Computed values

According to LDA, BaGaPd (001) (No. 198) (10.2-Å-thick slab) has an electronic density of states near the Fermi level (within about 0.2 eV) of 0.561 states/eV per atom. According to HSE06, an ultrathin sheet of ordered HfS1.6Se0.4 has a calculated widest gap in the density of states around EF of 1.880 eV and a calculated highest occupied to lowest unoccupied eigenvalue gap of 1.880 eV.